When ThNF (R-3m) (at T = 300 K) is calculated with r2SCAN meta-GGA, the frequency at which the normalised accumulated lattice thermal conductivity reaches 50% is 59 cm-1 and the frequency at which the normalised accumulated lattice thermal conductivity reaches 90% is 162 cm-1.

When PbSO3 (P21/m) is calculated with r2SCAN meta-GGA, the highest longitudinal-optic (LO) polar mode frequency is 1004 cm-1.